DFT results

We ran DFT (r2SCAN) on CsLiTeBr₄Cl₂ in C2, #5 and found that its mean nearest-neighbour (NN) distance of chlorine for a coordination number of 2 is 2.551 Å and its mean nearest-neighbour (NN) distance of bromine for a coordination number of 2 is 2.748 Å.